Calculated properties

Calculations on the (111) surface of WRh3 (space group Pm-3m) (11.0 Å film) with HSE06 (remark: doubtful: it includes the strain energy of another functional's geometry) yield a specific surface energy of 2.43 J/m^2.
Calculations on the hcp Ag(10-11) surface (space group P6$_{3}$/mmc) (d$_{slab}$ = 4.4 Å) with PBEsol yield a specific surface energy of 1.07 J/m^2. As measured, Ag (Fm-3m) has a mean surface energy of 1.14 J/m².
Calculations on the ordered Hf$_{0.5}$Ti$_{0.5}$Ge$_{2}$(110) surface (space group C2/m) (d$_{slab}$ = 5.9 Å) with PBEsol yield a specific surface energy of 1.28 J/m^2.
With MACE-MPA-0 (machine-learned potential), we obtain for the (110) surface of Sc5Co4Sn (space group P4/mmm) (6.5 Å film) a specific surface energy of 1.40 J/m^2.
With vdW-DF3-opt2, we obtain for the Pd1 Y1 Zn1(10-10) surface (space group P-62m) (d$_{slab}$ = 18.7 Å) (remark: doubtful: it includes the strain energy of another functional's geometry) a specific surface energy of 1.51 J/m^2.
With HISS, we obtain for the Ru5 Sc4 W1(110) surface (space group P4/mmm) (d$_{slab}$ = 4.4 Å) (remark: doubtful: it includes the strain energy of another functional's geometry) a specific surface energy of 2.36 J/m^2.
With HSE06, we obtain for the Au1 Cu1 Ge2 Sr1(100) surface (space group I-4m2) (d$_{slab}$ = 6.5 Å) (remark: doubtful: it includes the strain energy of another functional's geometry) a specific surface energy of 0.93 J/m^2.
Calculations on the (11-20) surface of SrCuGe (space group P-6m2) (8.3 Å film) with r2SCAN yield a specific surface energy of 1.01 J/m^2.